Calculated properties

clean iridium (111) surface, reaction ZnEt2 → ZnEt* + Et* (dissociative adsorption), 1.02 nm² surface cell
functional: rev-vdW-DF2//r2SCAN+rVV10
remark: not checked against measurements
overall reaction energy, from the separated reactants to the product: -2.39 eV
product energy referenced to the separated reactants, at the energetically preferred site found: -2.46 eV